First-principles data

diamond cubic Si in Fd-3m, Zn on Si's site next to Zn on Si's site, charge +1, spin 1/2, about C2h symmetry, nucleus: Si with 3 Si at 2.34 to 2.36 Å and 1 Zn at 2.37 Å, with the most spin, mean of 2 alike by HSE06 hybrid DFT (remark: probably depends on the cell's size; sensitive to the k-mesh; the isotropic part lacks core polarization) → smallest-magnitude principal value of the ²⁹Si hyperfine tensor -15.9 MHz, median-magnitude eigenvalue of A(²⁹Si) -16.2 MHz, largest-magnitude principal component of A(²⁹Si) -61.6 MHz